Computed values

Calculations on a Ga atom (bonded to 4 O; 3.05 Å from the defect) at interstitial H (charge -1; as H on metal; nearest metals Zn at 1.7 Å, Zn at 1.8 Å, Ga at 3.0 Å, Ga at 3.1 Å and Ga at 3.1 Å) in amorphous Ga-Zn oxide (Ga:Zn = 1:1) with r²SCAN (remark: such values missed their lab check; a learned potential made the glass; usually not the lowest form at this charge) yield a ⁷¹Ga quadrupole coupling C_Q (eQV_zz/h) of 14.5 MHz and an asymmetry parameter of the nuclear quadrupole interaction of 0.83.
With ωB97M-V//ωB97X-D3(BJ), we obtain for gaseous Mo(CO)5(SMe2) (name: pentacarbonyl(dimethyl sulfide)molybdenum) an energy change of the cation on relaxation from the neutral geometry of -0.31 eV and an energy change of the anion on relaxation from the neutral geometry (anion consists of weakly bound fragments) of -0.56 eV.